First-principles data

Calculations on La on Hf's site next to interstitial Li in monoclinic HfO2 in P21/c (charge +2, spin 1, about C1 symmetry, nucleus: La with 7 O at 2.29 to 2.44 Å, part of the defect, 2.38 Å from the atom with the most spin) with HSE06 (remark: the isotropic part lacks core polarization) yield a smallest-magnitude principal value of the ¹³⁹La hyperfine tensor of 56.3 MHz, a middle eigenvalue of the ¹³⁹La hyperfine interaction tensor (ordered by absolute value) of 94.7 MHz and a lanthanum-139 principal hyperfine constant A<sub>zz</sub> (largest in magnitude) of 117 MHz. With RPBE, we obtain for an Al dangling bond (backed by three N) near the interface of Si3N4 on the polar faces of Al0.25Ga0.75N (0.7 Å into the Al0.25Ga0.75N from interface 1, the metal face, (0001), of Al0.25Ga0.75N against Si3N4, total charge 0, reaction: Al-H + HF → Al-F + H2) (remark: one path at one site in one model; not checked against measurements) a reaction energy at infinite separation of reactants and products of -1.55 eV. With PBEsol ΔSCF on r²SCAN+rVV10 geometries, we obtain for a C atom (in CH3O3Zn; bonded to 3 H and O) of the adsorbed product of the step O-ZnMe* + O3 → O-Zn(OOOMe)* (earlier: ZnMe2 binds at O-H and loses Me as CH4) on α-cristobalite SiO2(101) with 4.9 single silanols per nm² (coverage 0.61 per nm²) (remark: its lab check passed, but had no case like this; the product may have lower forms) an E<sub>B</sub>(C 1s) (adsorbate-free surface E<sub>vac</sub> = 0, calibrated to one experimental line) of 292.40 eV. Calculations on Rh on the Ga site (Rh<sub>Ga</sub>) in IGZO in P2/m, monoclinic (Ga and Zn ordered in rows, charge 0, spin 1, about Cs symmetry, nucleus: Ga with 5 O at 1.87 to 2.19 Å, 3.35 Å from the atom with the most spin, mean of 2 alike) with PBEsol on HSE06 geometries yield a ⁶⁹Ga quadrupolar coupling constant C<sub>Q</sub> of 9.71 MHz and a net unpaired spin inside the atomic Voronoi polyhedron of 0.010 electrons. With DD-r²SCAN, we obtain for Cl on the O site (Cl<sub>O</sub>) in cubic yttrium oxide in Ia-3, cubic (net spin 1 μB at charge 0 and 2 μB at charge -1) (remark: such values missed their lab check) a vertical defect-to-conduction-band transition energy, initial charge -1 of 2.32 eV. Calculations on a complex of C at a substitutional site and C at a substitutional site (C<sub>Si</sub>–C<sub>Si</sub>) in silicon (net spin 0 μB at charge 0 and 1 μB at charge -1) with r²SCAN (remark: the spin is unsure; may be a broken-symmetry spin state; the pair isn't bound at some charges; such barriers missed their lab check, and real ones can be far lower) yield an E<sub>b</sub>,n (classical, CC diagram, q = 0 before capture) of 1.28 eV, a Marcus barrier for conduction-band electron capture by the 0 charge state of 0.71 eV and a Marcus barrier for hole capture in charge state -1 of 0.36 eV. With HSE06, we obtain for La on the Zr site (La<sub>Zr</sub>) in ordered Hf<sub>0.5</sub>Zr<sub>0.5</sub>O<sub>2</sub> in Pc, monoclinic (polar orthorhombic phase, Hf and Zr in alternate (001) planes, charge +1, spin 1, about C1 symmetry, nucleus: Zr with 7 O at 2.02 to 2.28 Å, 7.23 Å from the atom with the most spin) (remark: a lower, rearranged state exists; the defect's images may have set the spin's place) a ⁹¹Zr quadrupole coupling constant C<sub>Q</sub> of 35.2 MHz, a quadrupole asymmetry parameter of 0.81, a net unpaired spin inside the atomic Voronoi polyhedron of -0.013 electrons, a N<sub>s</sub>↑ − N<sub>s</sub>↓ in the atom's PAW sphere of -0.003 electrons and an atomic d spin population ρ<sub>d</sub> (PAW sphere) of -0.010 electrons. Calculations on a Ga atom (bonded to 4 O; 3.57 Å from the defect) at an O vacancy (charge 0; the missing O was bonded to 3 Ga; nearest metals Ga at 1.5 Å, Ga at 1.6 Å, Ga at 2.6 Å, Ga at 3.5 Å and Zn at 3.5 Å) in amorphous In-Ga-Zn-O (In:Ga:Zn = 1:4:1) with r²SCAN (remark: not checked against measurements; a learned potential made the glass; with the core hole its sign may differ) yield a Ga 1s binding energy shift in the initial-state approximation, relative to the Ga mean in the pristine film of 0.07 eV and an initial-state ΔBE(Ga 1s) vs. the same atom without the defect of 0.51 eV. With rev-vdW-DF2, we obtain for a single Mo adatom on graphene under 3% of biaxial tension (remark: the same calculation in r2SCAN+rVV10 missed its lab check on barriers; assumes that the spin changes freely along the path; functionals disagree on its spin) a hopping barrier along the easiest diffusion direction of 0.383 eV. Calculations on a complex of Li on the Ga site and Zn on the Ga site (Li<sub>Ga</sub>–Zn<sub>Ga</sub>) in gallium nitride (in its lowest form at each charge) with HSE06 (remark: the pair may not be bound; not checked against measurements) yield a lowest of the three principal elastic dipole components, charge -3, Fermi level pinned to the VBM (positive = lattice dilation) of 4.2 eV, an intermediate principal component of the defect elastic dipole in charge state -3, Fermi energy at the valence-band maximum, positive for a defect that expands the host of 4.4 eV and a P<sub>1</sub> in the -3 charge state for E<sub>F</sub> = E<sub>v</sub> (elastic dipole principal values ordered P<sub>1</sub> ≥ P<sub>2</sub> ≥ P<sub>3</sub>, positive for dilatation of the crystal) of 9.5 eV. With harmonic transition-state theory on rev-vdW-DF2, we obtain for *CH<sub>3</sub>CH<sub>2</sub>OH → *CH<sub>3</sub>CHOH + *H on PF<sub>3</sub>*-precovered Ir(111), 2.9 PF<sub>3</sub>* nm⁻² (1.03 nm² cell) (remark: this method missed its lab check on clean surfaces' barriers) a log10 of the forward rate coefficient in s⁻¹ at 200 °C of 7.2, a log10 of the forward rate coefficient in s⁻¹ at 300 °C of 8.2, a log10 of the forward rate coefficient in s⁻¹ at 400 °C of 9.0 and a log10(k<sub>rev</sub>/s⁻¹) at 300 °C, per site at unit coverages of 6.0. With transition-state theory on rev-vdW-DF2//r²SCAN+rVV10, we obtain for the etch step (*N)3Si(NH2) + HF(g) → (*N)3SiF + NH3(g) (HF replacing NH2, with a neighbouring group of the surface as the proton's relay) on a-Si<sub>3</sub>N<sub>4</sub> (NH<sub>2</sub> areal density = 4.3 nm⁻², NH areal density = 4.3 nm⁻²) (at the Si that starts bonded to N at 1.72, N at 1.75, N at 1.77 and N at 1.77 Å, whose 1.72 Å bond breaks, 1.16 nm² cell) (remark: r2SCAN+rVV10 missed its lab check on barriers; its edge-sharing tetrahedra may be unusually reactive; one patch of a glass that a learned potential made; one site of one small amorphous model; the surface is metastable, as it has a lower form) a base-10 logarithm of the reaction rate in s⁻¹ per unoccupied site, starting from the gaseous reactant at 1 Torr and 250 °C of -1.5, a base-10 logarithm of the reaction rate in s⁻¹ per unoccupied site, starting from the gaseous reactant at 1 Torr and 600 °C of -0.3, a log₁₀[k(25 °C)/s⁻¹] for reaction from the adsorbed complex of -9.3, a log₁₀[k(250 °C)/s⁻¹] for reaction from the adsorbed complex of -0.2 and a log₁₀[k(600 °C)/s⁻¹] for reaction from the adsorbed complex of 4.7. With LC-ωPBE-D3(BJ)/SMD//B3LYP-D4, we obtain for the oxidation of the Si–Si bond in the silicon cluster model SiH(SiH<sub>3</sub>)(OH)-SiH<sub>3</sub> by ClO⁻ in aqueous solution (3 further explicit waters, etchant at 1 mol/L, an alternative to the lowest path found, multistep oxidation) (remark: this method missed its lab check; only the oxidant's O transfer was searched, and its Cl transfer may be much faster) an overall free-energy barrier ΔG‡ (25 °C, largest climb from the reactants or any earlier minimum) of 65.2 kJ mol⁻¹. Calculations on a Cl atom (in Cl5Mo; bonded to Mo; accepting an H bond from O; one of 5 alike) of reacted MoCl5 (turned into Cl5HMoO (with OH from the slab, with no bond to the surface)) on hydroxylated α-Al<sub>2</sub>O<sub>3</sub>(0001) surface with 15.3 bridging OH groups per nm² (coverage 0.73 per nm²) with r²SCAN+rVV10 (remark: other products may be lower) yield a r(Cl-Mo) of 2.36 angstrom, a H-bond distance as acceptor, measured to the H on the donor O of 2.12 angstrom and a height above the topmost non-hydrogen atom of the adsorbate-free surface of 2.9 angstrom. Calculations on a single CuInP<sub>2</sub>S<sub>6</sub>-type layer of CuAlP<sub>2</sub>S<sub>6</sub> (relaxed from a polar start, dipole pointing up) with r²SCAN (remark: not checked against measurements; another form is lower than the polar one) yield a unit cell length a of 5.969 angstrom, a separation of the two outermost atomic planes of 3.21 angstrom, an out-of-plane polarization P_2D (positive upward) of 5.87 pC/m and an electric potential of the vacuum above relative to the vacuum below of 0.663 V. Calculations on the band of the rock of CH3 bonded to Mo and Si (the 3rd highest in wavenumber of 3 such; one mode per cell) at the reacting site after the step SiMe3(NMe2) → SiMe3* + NMe2* on clean (110) surface of molybdenum (1.1 nm² cell) with GGA-PBEsol (remark: such values missed their lab check in r2SCAN+rVV10; the product may have lower forms) yield a harmonic vibrational wavenumber ν̃ of 674 cm-1. With r²SCAN ΔSCF on r²SCAN+rVV10 geometries, we obtain for a C atom (in C4H10AlO; bonded to 3 H and Al) of the adsorbed product of the step AlMe2(OiPr) → AlMe(OiPr)* + Me* on clean (100) surface of germanium with p(2×2) ordering of buckled dimers (coverage 0.78 per nm²) (remark: its lab check passed, but had no case like this; the product may have lower forms) an E<sub>B</sub>(C 1s) (adsorbate-free surface E<sub>vac</sub> = 0, calibrated to one experimental line) of 288.59 eV. Calculations on HN(CH<sub>3</sub>)<sub>2</sub>/NiSi(010) (Ni/Si-terminated, axis convention b < a < c) with r²SCAN+rVV10//rev-vdW-DF2 (remark: the same calculation in rev-vdW-DF2 missed its lab check) yield an adsorption energy ΔE<sub>ads</sub> (exothermic negative) of -1.68 eV and a formation energy E<sub>f</sub> with respect to gaseous CH<sub>4</sub>, NH<sub>3</sub> and H<sub>2</sub> of 0.44 eV. Calculations on the V_N–Br complex in dititanium nitride in P4<sub>2</sub>/mnm, tetragonal (Br next to 6 Ti, including the vacancy's formation, Br taken from HBr with release of H2, removed N referred to the pure element) with r²SCAN (remark: not checked against measurements) yield a solution energy E<sub>sol</sub> excluding zero-point energy of 7.07 eV and a zero-point-corrected energy of solution ΔE<sub>sol</sub> of 7.09 eV. Calculations on Ru on the In site (Ru<sub>In</sub>) in ordered In<sub>0.5</sub>Al<sub>0.5</sub>P in P-4m2, tetragonal with HSE06 yield a free-to-bound emission linewidth at 300 K (hole capture in charge state -1) of 0.25 eV. Calculations on antipolar orthorhombic Pbca ZrO<sub>2</sub> with cation fractions of 6.25% strontium and 12.5% tantalum (stress-free, one quasi-random Zr26Ta4Sr2O64 cell) with LDA (remark: not checked against measurements) yield an energy above the polar orthorhombic phase (Pca2_1) of -10.9 meV per formula unit. Calculations on the net deposition reaction 5 Ti(CH<sub>3</sub>CH(CH<sub>3</sub>)O)4(gas) + 3 SiH<sub>3</sub>N(CH<sub>3</sub>)<sub>2</sub>(gas) = Ti<sub>5</sub>Si<sub>3</sub>(solid) + 20 CH<sub>3</sub>C(CH<sub>3</sub>)O(gas) + 3 CH<sub>3</sub>NCH<sub>2</sub>(gas) + 16 H<sub>2</sub>(gas) with ωB97M-V with measured sublimation enthalpies and rev-vdW-DF2's formation energy of the solid (remark: this method missed its lab check) yield a ΔH<sub>rxn</sub>(298 K) of 27.64 eV. Calculations on a complex of F on the C site and Ti on the Si site (F<sub>C</sub>–Ti<sub>Si</sub>) in 4H-silicon carbide (4H polytype, charge +3, on the C site with 4 Si at 1.88 to 1.90 Å and the Si site with 4 C at 1.88 to 1.89 Å) with r²SCAN yield a QTAIM charge of a single C atom 3.2 Å away from the defect centre of -2.73 e, a QTAIM charge of a single C atom 3.3 Å away from the defect centre of -2.71 e, a QTAIM charge of a single Si atom 3.3 Å away from the defect centre of 2.74 e, a QTAIM charge of a single Si atom 3.4 Å away from the defect centre of 2.74 e, a QTAIM charge of a single C atom 3.6 Å away from the defect centre of -2.73 e and a QTAIM charge of a single C atom 3.7 Å away from the defect centre of -2.72 e. Calculations on *CH<sub>3</sub>OH → *CH<sub>3</sub>O + *H on CO*-precovered Rh(211), 9.4 CO* nm⁻² (1.07 nm² cell) with rev-vdW-DF2 (remark: the layer rearranges into a higher form than its reference, and a lower one may exist) yield a r(O···H) of the scissile bond in the transition structure of 1.45 angstrom, an imaginary frequency of the transition state (magnitude, rigid slab) of 1097 cm-1, a transition-state net Bader charge of the adsorbate of -0.11 e and an E<sub>ZPE</sub>(TS) − E<sub>ZPE</sub>(IS) of -0.20 eV.